Computed values

Nb2V3Fe (P63/mmc)
functional: r2SCAN meta-GGA
V local moment: -0.20 μB
Fe local moment: 1.73 μB

La₂CuZnSi₂ (P-6m2)
functional: r2SCAN meta-GGA
La local moment: 0.07 μB

Mn₆RhPt (P4/mmm)
functional: r2SCAN meta-GGA
Rh local moment: 0.15 μB
Pt local moment: 0.09 μB

CuRhF5 (C2/c)
functional: r2SCAN+U+rVV10
Cu local moment: 0.79 μB

NiRh₂IrAl₄ (R-3m)
functional: r2SCAN meta-GGA
Ni local moment: 0.52 μB
Rh local moment: 0.24 μB
Ir local moment: 0.10 μB

Na₂Mn₂TiTe₆ (C2/m)
functional: r2SCAN+rVV10
Mn local moment: 4.08 μB
Ti local moment: 0.34 μB

NpPuN3 (C2/m)
functional: r2SCAN meta-GGA
Np local moment: 1.77 μB
Pu local moment: 3.74 μB

Ti₂Co₃ (I4/mmm)
functional: r2SCAN meta-GGA
Ti local moment: -0.40 μB

C₃₀H₂₆CuN₄O₄ (P-1)
functional: r2SCAN+rVV10
Cu local moment: 0.66 μB

K3Ag2FeF9 (C2/m)
functional: r2SCAN+U
Ag local moment: -0.28 μB
Fe local moment: 4.05 μB

Cs₂MnI₆ (Fm-3m)
functional: r2SCAN+U+rVV10
Mn local moment: 4.15 μB
I local moment: -0.14 μB

AmI2·2H2O (C2/c)
functional: r2SCAN meta-GGA
Am local moment: 6.49 μB

ordered Hf₀.₅Zr₀.₅Ag₂ (P4/mmm)
functional: r2SCAN meta-GGA
Hf local moment: -0.23 μB
Zr local moment: 0.37 μB

ScCoNiSn (F-43m)
functional: r2SCAN meta-GGA
Sc local moment: -0.07 μB
Co local moment: 1.58 μB
Ni local moment: 0.57 μB
Sn local moment: 0.04 μB

Ca₂AlTiO₆ (C2/m)
functional: r2SCAN meta-GGA
Ti local moment: -0.04 μB

Co2MnTe6 (C2/m)
functional: r2SCAN+rVV10
Co local moment: -0.06 μB
Mn local moment: 3.38 μB

V5MnFe6 (Cmmm)
functional: r2SCAN meta-GGA
Mn local moment: 3.17 μB

Ce₂NiCrS₅ (Cmc2₁)
functional: r2SCAN meta-GGA
Ni local moment: -0.91 μB
Cr local moment: 3.04 μB

Cs₃PbU₃Se₈ (R-3m)
functional: r2SCAN+rVV10
U local moment: 2.25 μB

FePdSe₄ (C2/m)
functional: r2SCAN+rVV10
Fe local moment: 2.56 μB

Li3AmS3 (R-3)
functional: r2SCAN meta-GGA
Am local moment: 5.87 μB
S local moment: -0.07 μB

1T-CrS₂
functional: r2SCAN+rVV10
Cr local moment: 2.43 μB
S local moment: -0.23 μB

Fr₂NaVCl₆ (Fm-3m)
functional: r2SCAN+U+rVV10
V local moment: 1.76 μB

ordered Hf₀.₅Ti₀.₅Fe₂ (P-3m1)
functional: r2SCAN meta-GGA
Hf local moment: -0.54 μB
Ti local moment: -1.10 μB

FeAu4 (I4/mmm)
functional: r2SCAN meta-GGA
Fe local moment: 3.28 μB

Sr2Ca6PtAg (Fm-3m)
functional: r2SCAN meta-GGA
Sr local moment: 0.09 μB
Pt local moment: 0.07 μB

Hf4MnCo3 (Pmmm)
functional: r2SCAN meta-GGA
Mn local moment: 0.05 μB

YFe₄B (P6/mmm)
functional: r2SCAN meta-GGA
B local moment: -0.20 μB

Rb4TlCu3F12 (Im-3m)
functional: r2SCAN+U
Tl local moment: -0.18 μB
Cu local moment: 0.77 μB

MnNi8 (I4/mmm)
functional: r2SCAN meta-GGA
Mn local moment: 3.50 μB

La₂CrPd₃As₄ (P-4m2)
functional: r2SCAN meta-GGA
La local moment: 0.06 μB
Cr local moment: 3.49 μB

CrMnAs2 (P-3m1)
functional: r2SCAN meta-GGA
Cr local moment: 3.15 μB
Mn local moment: 3.84 μB
As local moment: -0.20 μB